Calculated properties

Formula; Case; Method; Clamped-ion term e33^(0) [C m⁻²]; Relaxed-ion minus clamped-ion piezoelectric constant e33 [C m⁻²]; Clamped-ion component C33 of the elastic tensor [GPa]
polar orthorhombic (Pca21) HfO2 with Ta on 3.12% of the cation sites and N on 1.56% of the anion sites; stress-free, one quasi-random Hf31TaO63N cell, single domain, axis 1 the long one and 3 along the polarization as counted from fluorite; r2SCAN+rVV10; 0.62; -1.98; 458
wurtzite GaN alloyed with Ca and Si at 25% and 25% of the cation sites, respectively; 0 GPa, Ga24Ca12Si12N48 quasirandom supercell, single configuration, one polar domain; r2SCAN+rVV10; -0.65; 1.91; 392